Simulation summary

Sc5Sn2Si2 in Cmce
functional: r2SCAN
bulk modulus: 79 GPa

Mg2InSn2 in P4/mbm
functional: r2SCAN
bulk modulus: 46 GPa

Mg2PtSn in Cmc21
functional: r2SCAN
bulk modulus: 83 GPa

K2SnAs2Se6 in P-3
functional: r2SCAN+rVV10
bulk modulus: 29 GPa

K2EuNb5O15 in Pbam
functional: r2SCAN
bulk modulus: 160 GPa

GdPtF7 in P21/c
functional: r2SCAN
bulk modulus: 53 GPa

Pt3Sn2Ge2 in C2/m
functional: r2SCAN
bulk modulus: 117 GPa

Sr2PdGe in Amm2
functional: r2SCAN
bulk modulus: 40 GPa

HoAl3 in R-3m
functional: r2SCAN
bulk modulus: 80 GPa

LiUO2(AsO4)·4H2O in P4/n
functional: r2SCAN+rVV10
bulk modulus: 32 GPa

HfIr2Zn in Fm-3m
functional: r2SCAN
bulk modulus: 231 GPa

In6MoO12 in R-3
functional: r2SCAN
bulk modulus: 172 GPa

V6CoIr in Pm-3
functional: r2SCAN
bulk modulus: 233 GPa

Na2ZnGeS4 in I-4
functional: r2SCAN
bulk modulus: 36 GPa

MgMoB4 in P6/mmm
functional: r2SCAN
bulk modulus: 214 GPa

Rh2Ge3 in C2/m
functional: r2SCAN
bulk modulus: 140 GPa

Mg2TeO5 in C2/c
functional: r2SCAN
bulk modulus: 140 GPa

Fe3Ga in Immm
functional: r2SCAN
bulk modulus: 158 GPa

GdCuO3 in R-3c
functional: r2SCAN
bulk modulus: 187 GPa

fresnoite-type Ba2VSi2O8
functional: r2SCAN+U
bulk modulus: 90 GPa

Ta2W2Ru in I4/mmm
functional: r2SCAN
bulk modulus: 279 GPa

VIr3 in P63/mmc
functional: r2SCAN
bulk modulus: 350 GPa

orthorhombic cesium dihydrogen arsenate
functional: r2SCAN
bulk modulus: 23 GPa

SrLa2Sn9 in P4/mmm
functional: r2SCAN
bulk modulus: 55 GPa